DFT results

| Formula | Symmetry | Theory | Remark | Highest zone-center phonon frequency [cm-1] |
|---|---|---|---|---|
| Ca2GeO4 | Fddd | r2SCAN | without LO-TO splitting | 764 |